First-principles data

BN, recoiling N atom, hexagonal BN structure, bonded to 3 B, 192-atom cell at 0 K, at r2SCAN+rVV10's lattice, kicked along [-0.1 -0.52 0.62 1], 77° from pointing at a bonded neighbour, on a line that passes 1.2 Å from the B atom 3.0 Å ahead, one trajectory after a recoil of 24.8 eV | r²SCAN (remark: not checked against measurements) | stored energy of the relaxed damage 9.35 eV
non-polar orthorhombic (Pbcn) HfO2 with N on 1.56% of the anion sites and F on 1.56% of the anion sites, stress-free, Hf32O62NF cell | HSE06 on r2SCAN+rVV10 geometries (remark: not checked against measurements) | calculated E$_{gap}$ (counting any defect levels) 5.49 eV